DFT results

an SnS-type monolayer of GeS, at +2% biaxial strain, in a form that is relaxed from a start with the two planes slid opposite ways, and the metals close together between the chalcogens, on the polar form's lattice by DFT (PBEsol) (remark: not checked against measurements) → total energy minus that of the polar form 63.99 meV per 4-atom cell
monolayer PbS in the SnS structure, undisplaced configuration, lattice relaxed independently by r2SCAN+rVV10 (remark: not checked against measurements; it has no polar well) → total energy minus that of the polar form 0.00 meV per 4-atom cell
an SnS-type monolayer of Sn2STe (Sn and S above, Sn and Te below), in a form with the polar displacement along the diagonal, on its own relaxed lattice by r2SCAN+rVV10 (remark: not checked against measurements; the gap closes away from the polar form, so it's sensitive to the k-mesh) → total energy minus that of the polar form 52.37 meV per 4-atom cell
an SnS-type monolayer of SiGeSeTe (Si and Te above, Ge and Se below), in a form with no polar shift, on the polar form's lattice by HSE06 on r2SCAN+rVV10 geometries (remark: not checked against measurements) → total energy minus that of the polar form 247.23 meV per 4-atom cell
monolayer GeSe in the SnS structure, in a form that is relaxed from a start with the two planes slid opposite ways, and the metals close together between the chalcogens, on the polar form's lattice by r2SCAN+rVV10 (remark: not checked against measurements; the gap closes away from the polar form, so it's sensitive to the k-mesh) → total energy minus that of the polar form -69.15 meV per 4-atom cell
an SnS-type monolayer of Sn2SSe (Sn and S above, Sn and Se below), in a form with no polar shift, on the polar form's lattice by DFT (r2SCAN) (remark: not checked against measurements) → total energy minus that of the polar form 234.69 meV per 4-atom cell
Janus monolayer PbGeSe2 of SnS type with Ge–Se in the top sublayer and Pb–Se in the bottom sublayer, undisplaced configuration, lattice relaxed independently by DFT (PBEsol) (remark: not checked against measurements) → total energy minus that of the polar form 67.18 meV per 4-atom cell
PbSnSSe in SnS-type monolayer form, Sn and S up, Pb and Se down, diagonally polarized form, fully relaxed by DFT (r2SCAN) (remark: not checked against measurements) → total energy minus that of the polar form 27.23 meV per 4-atom cell
SnGeSSe in SnS-type monolayer form, Ge and Se up, Sn and S down, undisplaced configuration, lattice relaxed independently by r2SCAN+rVV10 (remark: not checked against measurements) → total energy minus that of the polar form 99.89 meV per 4-atom cell
Janus monolayer SiGeS2 of SnS type with Si–S in the top sublayer and Ge–S in the bottom sublayer, diagonally polarized form, fully relaxed by DFT (PBEsol) (remark: not checked against measurements; the gap closes away from the polar form, so it's sensitive to the k-mesh) → total energy minus that of the polar form 66.13 meV per 4-atom cell